DFT results

Crystal & Symmetry & System & Method & Result \\
\hline
CoNi$_{3}$ & R-3m & - & PET-OMat-S (machine-learned potential) & volume 10.8 Å³/atom \\
LiNiAl2 & Fm-3m & on the lattice of LiIrAl2 & DFT (PBE) & net moment 0.00 μB/atom \\
AuCuO & Cmme & - & DFT (PBE) & density 9.599 g/cm³; mean distance to the nearest neighbour 1.946 Å; lattice constant a 6.239 Å; lattice constant c 4.391 Å \\
MnCrFeO$_{4}$ & Imma & - & DFT (r2SCAN) & largest spin moment on one atom 4.360 μB \\
TaWS$_{3}$Se & P3m1 & (0001) plane strained biaxially by -1% & PBE+D3(BJ) & strain normal to the (0001) plane 0.295 % \\
Ga$_{6}$AsSb$_{5}$ & Cm & sheared by +1.5% between the [001] and [010] axes & DFT (PBE) & energy relative to the unstrained cell 0.406 meV/atom; shear stress 0.312 GPa \\
Li$_{2}$MgPb & P6$_{3}$/mmc & - & DFT (PBE) & energy of formation -0.24 eV/atom \\
RuFeTe4 & P2/m, no. 10 & uniaxially strained by +1% along [010] & MACE-MPA-0 (machine-learned potential) & volume 22.6 Å³/atom \\